Computed values

Tl2TeS3 (space group Pnma) by r²SCAN => high-frequency relative permittivity 7.12
orthorhombic Al$_4$CrO$_{10}$H$_5$ (space group No. 36) by a switching path (energies and Berry phases in r²SCAN+rVV10) => intrinsic ferroelectric switching field E$_{sw}$ 43.1 MV/cm
half-Heusler PtScSb by derived from a calculation of effective masses (r²SCAN on HSE06+D3's structure, without spin-orbit coupling) => limited DOS mass of electrons calculated with r2SCAN 2.77 mₑ
hexagonal ZnPdYb (space group No. 189) by r²SCAN => crystallographic density D$_x$ 9.92 g cm⁻³, energy relative to competing phases 17 meV/atom, crystal binding energy relative to isolated atoms 3.25 eV atom⁻¹, total density of states (TDOS) at E$_F$ 0.60 per eV per atom